| Formula | Theory | Reaction barrier measured from the adsorbed reactant [eV] |
|---|---|---|
| dissociation step *MoO2(CH3)Cl → *MoO2Cl + *CH3 on the (111) facet of Mo | RPBE//rev-vdW-DF2 | 0.02 |